DFT results

Within PBEsol, MoSeTe in P-6m2 (remark: doubtful: the gap is so narrow that the bands may be inverted) is found to have a direction-averaged hole mass m<sub>h</sub> (harmonic mean) of 0.984 m₀.
Within PBEsol, GaNbCGe in P3m1, trigonal is found to have a DOS near E<sub>F</sub> (about ±0.2 eV) of 0.443 states/eV per atom.
Within PBE0, cubic bismuth pyrostannate is found to have a calculated smallest valence-to-conduction band gap at the same k-point of 4.931 eV.
Ga3AlP3As in R3m (+2% biaxial strain in the (0001) plane) was studied in PET-OMAD-S+D3(BJ) (machine-learned potential), where its atomic volume equals 20.8 Å3/atom.
Within TPSS, Sr3Zr2SnO9 in P4/mmm is found to have a direction-averaged hole mass m<sub>h</sub> (harmonic mean) of 1.349 m₀.
H-lanthanum borate was studied in PBE, where its static dielectric constant ε<sub>0</sub> equals 19.0. Experiment gives LaBO3 (Pnma) a static permittivity of 12.5 (ceramic, microwave frequency, sintered at about 1200 C).
Within PET-OMAD-S (machine-learned potential), CdZnAsI in R3m, rhombohedral (-3% biaxial strain in the (0001) plane, other dimensions held) is found to have a lowest optical phonon frequency at Γ (imaginary shown as negative) of 35.63 cm^-1.
Within r2SCAN, GaAlPSb in R3m, rhombohedral is found to have an atomic volume of 24.5 Å3/atom.
Within r2SCAN, MnRhNiSn in F-43m is found to have a net spin moment of 1.22 Bohr magnetons per atom. In experiments on MnRhNiSn (L2_1 Heusler, Fm-3m), the saturation moment per atom is 1.01 μB.
A 2D slab of germanium monosulfide (GeS) (-1.2% uniaxial strain in its plane, at right angles to a shortest lattice vector) was studied in PBEsol, where its E<sub>vac</sub> − E<sub>CBM</sub> equals 3.31 eV.
Within PET-OMat-S+D3(BJ) (machine-learned potential), RbYOTe in Pmm2, orthorhombic is found to have an atomic volume of 33.0 Å3/atom.
rutile germania (+2% uniaxial strain along [001]) was studied in PET-OMat-S+D3(BJ) (machine-learned potential), where its lowest optical phonon frequency at Γ (imaginary shown as negative) equals 141.1 cm^-1.